DFT results

We ran DFT-r2SCAN on the •Ga≡N3 defect near the interface of Si3N4 on polar-face GaN (GaN side, 0.6 Å from interface 1 (Ga-polar (0001) GaN/Si3N4), EF = 0 at the VBM of GaN, molecular H2 reservoir) (remark: one site in one model; not checked against measurements) and found that its defect formation energy with the hydrogen-passivated site as the starting structure, charge +1 is -0.76 eV and its defect formation energy with the hydrogen-passivated site as the starting structure, charge 0 is 1.20 eV.

We ran PBE0-D3(BJ)//ωB97X-D3(BJ) on the gas-phase ion-pair formation e⁻ + SiH2(py) → SiH(py)⁺ + H⁻ + e⁻ (py: pyridine) (remark: not checked against measurements) and found that its thermodynamic energy threshold E_thr at 0 K is 8.40 eV.